Calculated properties

Calculations on the first intermediate in the aqueous cleavage of the Si-C bond of SiF3-CH2NH2 (a cluster model of a low-k film, as made or after a plasma) by HF2⁻ (3 further explicit waters, etchant at 1 mol/L, associative path; at this point: adduct) with ωB97M-V/SMD//B3LYP-D4 yield a Si(central)–C(leaving) Wiberg index of 0.72, a partial charge on the central Si from IAO population analysis of 1.97 e and an IAO-derived partial atomic charge on the C being displaced of -0.60 e.

Calculations on the second transition state in the aqueous cleavage of the Si-C bond of SiF3-C2H5 (a cluster model of a low-k film, as made or after a plasma) by F⁻ (3 further explicit waters, etchant at 1 mol/L, associative path; at this point: Si-C breaks and H transfer) with ωB97M-V/SMD//B3LYP-D4 yield a Si(central)–C(leaving) Wiberg index of 0.36, a partial charge on the central Si from IAO population analysis of 1.96 e and an IAO-derived partial atomic charge on the C being displaced of -0.71 e.

With ωB97M-V/SMD//B3LYP-D4, we obtain for the second transition state in the aqueous cleavage of the Si-C bond of SiF3-CH=CH2 (a cluster model of a low-k film, as made or after a plasma) by OH⁻ (3 further explicit waters, etchant at 1 mol/L, associative path; at this point: Si-O forms) a Si(central)–C(leaving) Wiberg index of 0.72, a partial charge on the central Si from IAO population analysis of 1.88 e, an IAO-derived partial atomic charge on the C being displaced of -0.58 e and a WBI(Si–O, forming) of 0.07.